Calculated properties

- Zn2CdSeTe2 (Cm, No. 8): MACE-MPA-0 (machine-learned potential) (remark: without LO-TO splitting) top zone-centre optical mode 191 cm^-1